Calculated properties

Ba3ZrTi2O9 [Pmm2], at 10 GPa | GGA-PBEsol | lattice constant a 3.988 Å | lattice constant b 11.85 Å | lattice constant c 4.013 Å | density 6.506 g/cm³ | mean distance to the nearest neighbour 2.097 Å | shortest distance from O to its first shell of neighbours 1.866 Å